Relaxed structures from a DFT study of the recoil ejection of O from the surface of bare hexagonal La2O3(0001)

They can include metastable forms, forms that only their symmetry keeps from distorting, and reference structures, such as a clean host or a free molecule. Many lattices were held, and may come from another functional. Learned potentials proposed many of the starting structures, and made any amorphous part.

A slab (36 La and 54 O atoms), relaxed in r2SCAN with the first 45 atoms held:
90
Lattice="11.7859 0 0 -5.893 10.2069 0 0 0 24.3" pbc="T T F"
O 1.963 1.134 2
O 5.892 1.134 2
O 9.82 1.134 2
O -0.001 4.536 2
O 3.927 4.536 2
O 7.856 4.536 2
O -1.966 7.938 2
O 1.963 7.938 2
O 5.891 7.938 2
La -0.001 2.267 2.603
La 3.928 2.267 2.603
La 7.856 2.267 2.603
La -1.965 5.67 2.603
La 1.963 5.67 2.603
La 5.892 5.67 2.603
La -3.93 9.072 2.603
La -0.001 9.072 2.603
La 3.928 9.072 2.603
O 3.926 0 4.106
O 7.855 0 4.106
O 11.784 0 4.106
O 1.962 3.402 4.106
O 5.891 3.402 4.106
O 9.82 3.402 4.106
O -0.002 6.805 4.106
O 3.926 6.805 4.106
O 7.855 6.805 4.106
La 1.96 1.131 5.585
La 5.888 1.131 5.585
La 9.817 1.131 5.585
La -0.005 4.533 5.585
La 3.924 4.533 5.585
La 7.853 4.533 5.585
La -1.969 7.936 5.585
La 1.96 7.936 5.585
La 5.888 7.936 5.585
O -0.004 2.265 6.241
O 3.924 2.265 6.241
O 7.853 2.265 6.241
O -1.969 5.668 6.241
O 1.96 5.668 6.241
O 5.889 5.668 6.241
O -3.933 9.07 6.241
O -0.004 9.07 6.241
O 3.924 9.07 6.241
O 1.959 1.131 8.03
O 5.888 1.131 8.029
O 9.817 1.131 8.029
O -0.005 4.533 8.03
O 3.924 4.533 8.029
O 7.853 4.533 8.029
O -1.97 7.936 8.03
O 1.959 7.936 8.03
O 5.888 7.935 8.03
La -0.005 2.264 8.686
La 3.924 2.264 8.687
La 7.853 2.265 8.686
La -1.969 5.667 8.686
La 1.959 5.667 8.686
La 5.888 5.667 8.687
La -3.933 9.069 8.687
La -0.005 9.069 8.686
La 3.924 9.069 8.686
O 1.956 3.398 10.182
O 5.885 3.398 10.182
O 9.814 3.398 10.182
O -0.007 6.8 10.182
O 3.921 6.8 10.181
O 7.85 6.8 10.182
O -1.972 10.202 10.182
O 1.957 10.202 10.182
O 5.885 10.202 10.182
La 1.959 1.131 11.696
La 5.888 1.131 11.697
La 9.817 1.131 11.696
La -0.005 4.533 11.697
La 3.924 4.534 11.696
La 7.852 4.534 11.696
La -1.97 7.936 11.696
La 1.959 7.936 11.696
La 5.888 7.936 11.696
O -0.006 2.265 12.307
O 3.922 2.265 12.306
O 7.851 2.265 12.306
O -1.97 5.667 12.306
O 1.958 5.667 12.306
O 5.887 5.667 12.306
O -3.935 9.069 12.307
O -0.006 9.069 12.306
O 3.922 9.068 12.306
